{"compound": "tetragonal AlFe5Ti4", "space_group": "P4/mmm", "system": "Va_{Fe}× (next to 6 Fe and 8 Ti), cell size N_atoms = 40", "method": "PBEsol", "density of electronic states g(E) within roughly 0.4 eV on either side of the Fermi level [states/eV per atom]": 0.735}
{"compound": "rhombohedral ordered In0.5Ga0.5S0.25Te0.75", "space_group": "R3m", "method": "LDA", "density of electronic states g(E) within roughly 0.4 eV on either side of the Fermi level [states/eV per atom]": 0.384}